Calculated properties

## NaSbTeSe (R3m, no. 160)
hybrid DFT (HSE06) results
calculated bandgap energy: 1.30 eV